DFT results

According to PBEsol, Ba2SbCl (space group R-3m) has a CBM effective mass of 0.39 mₑ.
According to WC, Cd2PCl2 (space group C2/m) has a CBM effective mass of 0.33 mₑ.
At the TASK level, the magnesium lead zinc telluride MgPb2ZnTe4 (space group R3m) shows a CBM effective mass of 0.63 mₑ.
According to r2SCAN+D3(BJ), KAgZnSeS (space group P-1) has a CBM effective mass of 0.32 mₑ.
At the r2SCAN level, the calcium magnesium phosphide CaMg2P2 (space group P-3m1) shows a CBM effective mass of 0.41 mₑ.
According to LDA+SOC, the rubidium scandium selenide RbScSe2 (space group P-3m1) has a CBM effective mass of 0.73 mₑ.
According to r2SCAN, Sr6As3ICl2 (space group C2/m) (remark: doubtful) has a CBM effective mass of 0.45 mₑ.
At the HSE06 level, KNa2Ag3SbP (space group R3m) shows a CBM effective mass of 0.26 mₑ.
According to HSEsol, GaAl5NAs5 (space group P3m1) has a CBM effective mass of 0.15 mₑ.
According to LDA, BaSr2H3O3Br3 (space group R3) has a CBM effective mass of 0.32 mₑ.
According to LMBJ, the cesium potassium iridium hydride Cs2KIrH6 (space group Fm-3m) has a CBM effective mass of 1.03 mₑ.
According to HSE06, the barium strontium platinum oxide BaSrPtO3 (space group C2/m) (remark: doubtful) has a CBM effective mass of 0.34 mₑ.